Simulation summary

According to r2SCAN with spin-orbit coupling, chalcopyrite CdSnSb2 has a r²SCAN bandgap E_g with SOC of 0.00 eV.
According to r2SCAN with spin-orbit coupling, MgSn2Sb2 (magnesium tin antimonide) [R-3m] has a r²SCAN bandgap E_g with SOC of 0.00 eV.